Calculated properties

(001) face-centered cubic cobalt metal surface, 12.3-Å-thick slab by MACE-MPA-0 (machine-learned potential) => surface energy γ 2.61 J/m^2 [experimental value: Co (Fm-3m): mean surface energy 2.282 J/m² (high temperature, near melting point)]
(11-20) NbSiC2 surface [#160], 4.8-Å-thick slab by r2SCAN+rVV10 (remark: doubtful: it includes the strain energy of another functional's geometry) => surface energy γ 2.10 J/m^2
(001) layered perovskite VSr2O4 surface, 12.6-Å-thick slab by AM05 (remark: doubtful: it includes the strain energy of another functional's geometry) => surface energy γ 0.68 J/m^2
(110) intermetallic NiCuAl2 surface [#123], 6.2-Å-thick slab by LDA (remark: doubtful: it includes the strain energy of another functional's geometry) => surface energy γ 1.66 J/m^2
(100) theta-aluminum(III) oxide surface [#12], 17.0-Å-thick slab by SevenNet-0 (machine-learned potential) => surface energy γ 0.59 J/m^2 [experimental value: Al2O3 (phase not stated): mean surface energy 0.905 J/m² (polycrystal)]
(11-20) NiMnSeTe surface [#156], 3.9-Å-thick slab by PBE (remark: doubtful) => surface energy γ 0.11 J/m^2
(110) CsCl-type RuHf surface, 6.8-Å-thick slab by PBE (remark: doubtful: it includes the strain energy of another functional's geometry) => surface energy γ 2.36 J/m^2
(11-20) GaIn2As2Sb surface [#156], 4.3-Å-thick slab by WC (remark: doubtful: it includes the strain energy of another functional's geometry) => surface energy γ 0.40 J/m^2
MnRh [Pm-3m], (110) surface, 12.7 Å film by PBE (remark: doubtful: it includes the strain energy of another functional's geometry) => surface energy γ 1.91 J/m^2
cobalt nickel germanide CoNiGe2 [#26], (010) face, 17.8-Å-thick slab by PET-OMAD-S (machine-learned potential) => surface energy γ 2.12 J/m^2
(110) intermetallic TaWMo surface [#107], 11.2-Å-thick slab by MACE-MPA-0 (machine-learned potential) => surface energy γ 2.96 J/m^2
(101) YB2C2 surface [#127], 10.2-Å-thick slab by PBE (remark: doubtful: it includes the strain energy of another functional's geometry) => surface energy γ 1.97 J/m^2
Pt2Mo-type VNi2 [Immm], (010) surface, 8.8 Å film by PBE (remark: doubtful: it includes the strain energy of another functional's geometry) => surface energy γ 2.87 J/m^2
Cu (copper) [#225], (111) face, 12.4-Å-thick slab by LDA (remark: doubtful: it includes the strain energy of another functional's geometry) => surface energy γ 1.76 J/m^2 [experimental value: Cu (Fm-3m): mean surface energy 1.65 J/m²]
(11-20) intermetallic CoPt surface [#166], 5.3-Å-thick slab by PET-OMat-S (machine-learned potential) => surface energy γ 2.15 J/m^2
ε-Ti2N [P42/mnm], (001) surface, 6.0 Å film by PBEsol => surface energy γ 2.98 J/m^2